According to HISS, interstitial C near the interface of SiO2 on 4H-SiC(11-20) (0.9 Å into the amorphous SiO2 from interface 1, bonded to 1 C + 1 O at charge +2, bonded to 1 O at charge -2) (remark: one site in one model; a metastable level in HSE06; includes a wider rearrangement of the stack; the defect moves or rebonds away from this site; not converged with the cell's size; its depth differs with its charge; the same calculation in HSE06 missed its lab check) has a transition level above valence band of 4H-SiC (-1/-2) of 3.03 eV.
At the HISS level, an O vacancy close to the interface between Al2O3 and 4H-SiC(0001) (0.8 Å into the amorphous Al2O3 from interface 1, the Si face, (0001), of 4H-SiC against Al2O3, at a site bonded to 1 Al + 1 Si) (remark: one site in one model; includes a wider rearrangement of the stack; a lower structure may be missing; the same calculation in HSE06 missed its lab check) shows a transition level above valence band of 4H-SiC (+2/0) of 1.49 eV.